The hydrogen-vacancy pair (H_i–v_As) in cubic boron arsenide (space group F-43m) (charge +1, C3v symmetry) was studied in RPBE at r2SCAN's lattice, where its H–B bond length at the defect (64-site supercell, single k-point) equals 1.209 angstrom.